PET-OMat-S (machine-learned potential) predicts that Zr₂CoSi₂ [C2/m, #12] has an atomic volume of 16.1 Å3/atom.